Simulation summary

| crystal | symmetry | case | method | remark | total spin population on the O atoms [electrons] | total spin population on the Ru atoms [electrons] | total spin population on the Zr atoms [electrons] |
|---|---|---|---|---|---|---|---|
| monoclinic ZrO2 | P21/c | Ru on Zr's site, charge -3, spin 1/2, about C1 symmetry | PBEsol on HSE06 geometries | this charge is never the stable one | 0.17 | 0.86 | -0.03 |